{"formula": "Na₃Ni₂SnO₆", "sg": "P-1, #2", "xc": "r²SCAN+U", "width of the fully spin-polarized energy window below the VBM [eV]": 0.69, "opposite-spin conduction band edge above the CBM [eV]": 1.89}
{"formula": "HfZrNiIr", "sg": "F-43m, #216", "xc": "DFT-r2SCAN", "abs. cross section per particle volume (small sphere in water, 400–700 nm) [μm²/μm³]": 17, "abs. cross section per particle volume (small sphere in water, 700–1350 nm) [μm²/μm³]": 6.0}
{"formula": "Gd6NpO12", "sg": "R-3", "xc": "DFT-r2SCAN", "J_s [T]": 0.042}
{"formula": "Li₄Mn₃Sb(PO₄)₄", "sg": "P1, #1", "xc": "r²SCAN+U", "first-neighbor distance r(P–O) [Å]": 1.51, "first-neighbor distance r(Li–O) [Å]": 1.97, "first-neighbor distance r(Mn–O) [Å]": 2.01, "first-neighbor distance r(Sb–O) [Å]": 2.05}
{"formula": "Ta₂Ru₅Ge", "sg": "Pbam, #55", "xc": "DFT-r2SCAN", "formation energy [eV atom⁻¹]": -0.40}
{"formula": "ScVO2(SeO3)2", "sg": "P21/c", "xc": "DFT-r2SCAN", "⟨V_Bader⟩(Sc) [Å3]": 8.6, "⟨V_Bader⟩(V) [Å3]": 6.6, "⟨V_Bader⟩(Se) [Å3]": 15.8, "⟨V_Bader⟩(O) [Å3]": 14.5}
{"formula": "HgBe₂Br₆", "sg": "C2/c, #15", "xc": "r²SCAN+rVV10", "formation energy [eV atom⁻¹]": -0.92}
{"formula": "LaCuAuSn₂", "sg": "P4/nmm, #129", "xc": "DFT-r2SCAN", "ρλ product along the least favorable axis [×10⁻¹⁶ Ω m²]": 24.1}
{"formula": "Nb₃Rh₂Ir₃", "sg": "Pmmm, #47", "xc": "DFT-r2SCAN", "CIE 1976 lightness": 83, "a* coordinate in CIELAB color space": -1, "b* value": 0.00, "colour coordinate C* (CIELAB)": 1}
{"formula": "MnIr₆In₅", "sg": "Cmmm, #65", "xc": "DFT-r2SCAN", "unsigned on-site spin magnetic moment (Mn, w/ SOC) [μB]": 4.05, "unsigned on-site spin magnetic moment (Ir, w/ SOC) [μB]": 0.11, "total spin moment (SOC included) [μB per formula unit]": 4.69}
{"formula": "Cs₃UNp₂S₆", "sg": "C2/m, #12", "xc": "r²SCAN+rVV10", "first-neighbor distance r(U–S) [Å]": 2.82, "first-neighbor distance r(Np–S) [Å]": 2.83, "first-neighbor distance r(Cs–S) [Å]": 3.48}
{"formula": "AgInAlSe₄", "sg": "I-4, #82", "xc": "r²SCAN+rVV10", "B [GPa]": 30.7}
{"formula": "MoRhPdPt", "sg": "P4mm", "xc": "DFT-r2SCAN", "abs. cross section per particle volume (small sphere in water, 400–700 nm) [μm²/μm³]": 8.4, "abs. cross section per particle volume (small sphere in water, 700–1350 nm) [μm²/μm³]": 2.8}
{"formula": "Na₃Ag₃MgBr₈", "sg": "R-3m, #166", "xc": "r²SCAN+rVV10 shifted to the HSE06 gap", "refractive index in the long-wavelength limit": 1.87, "clamped-ion dielectric permittivity ε(∞)": 3.50, "refractive index at 589 nm": 1.91, "long-wavelength birefringence": 0.021, "birefringence (λ = 589 nm)": 0.024, "Abbe number": 31}
{"formula": "Sr2NiIrIn4", "sg": "Amm2", "xc": "DFT-r2SCAN", "wavelength of the dip in R(λ) [nm]": 480, "reflectivity at the dip wavelength [%]": 44}
{"formula": "NaCdVCl₆", "sg": "P-31c, #163", "xc": "r²SCAN+U+rVV10", "formation energy [eV atom⁻¹]": -1.57}
{"formula": "BaMg₆Si₂", "sg": "P4/mmm, #123", "xc": "DFT-r2SCAN", "elastic modulus c11 [GPa]": 93.2, "elastic modulus c12 [GPa]": 21.6, "elastic modulus c13 [GPa]": 29.2, "elastic modulus c33 [GPa]": 71.2, "elastic modulus c44 [GPa]": 40.6, "elastic modulus c66 [GPa]": 41.6}
{"formula": "CrCuAl₂", "sg": "P4/mmm, #123", "xc": "DFT-r2SCAN", "logarithmic derivative of the magnetic moment with respect to volume": 1.57, "B [GPa]": 108}
{"formula": "Pd₁₅P₂", "sg": "R-3, #148", "xc": "DFT-r2SCAN", "density of states at the Fermi level [per eV per atom]": 0.35}
{"formula": "K₄ZnU₃N₈", "sg": "R-3m, #166", "xc": "DFT-HSE06", "calculated band gap E_g [eV]": 2.35}
{"formula": "Sr₂CaSn₉", "sg": "P4/mmm, #123", "xc": "DFT-r2SCAN", "unscreened Drude plasma energy [eV]": 4.71, "lowest-energy plasmon [eV]": 12.96, "LSPR quality factor −ε′/ε″ (λ = 633 nm)": 1.6, "solar absorptance at zero transmittance [%]": 18, "luminous transmittance of a 10 nm thick film [%]": 19, "spectral width of the hyperbolic regime [eV]": 0.00}
{"formula": "Ba₂PdSi₃", "sg": "Fmmm, #69", "xc": "DFT-r2SCAN", "average QTAIM charge of Ba [e]": 1.25, "average QTAIM charge of Pd [e]": -0.91, "average QTAIM charge of Si [e]": -0.53}
{"formula": "C16H22F4I2N2", "sg": "P-1", "xc": "r²SCAN+rVV10", "electron effective mass m_n* (density of states) [m₀]": 3.0, "CB effective density of states at 300 K [cm⁻³]": 1.3e+20, "energy separation to the next conduction band [eV]": 0.11, "hole effective mass m_h* [m₀]": 4.5, "DOS effective mass m*_DOS (holes) [m₀]": 6.2, "valence band effective density of states N_v at 300 K [cm⁻³]": 3.9e+20}
{"formula": "MnFeB2", "sg": "Amm2", "xc": "DFT-r2SCAN", "elastic modulus c11 [GPa]": 511, "elastic modulus c12 [GPa]": 152, "elastic modulus c13 [GPa]": 107, "elastic modulus c22 [GPa]": 396, "elastic modulus c23 [GPa]": 123, "elastic modulus c33 [GPa]": 488}